Simulation summary

| compound | space group | case | method | remark | ⁶⁹Ga isotropic hyperfine coupling [MHz] | axial hyperfine coupling constant b of ⁶⁹Ga (with A∥ = a + 2b) [MHz] |
|---|---|---|---|---|---|---|
| wurtzite GaN | P63mc | interstitial Fe, charge +1, spin 3/2, about C3v symmetry, nucleus: Ga with 4 N at 1.92 to 2.01 Å and 1 Fe at 2.53 Å, 2.53 Å from the atom with the most spin, mean of 3 alike | PBEsol on HSE06 geometries | the isotropic part lacks core polarization | -3.20 | -0.67 |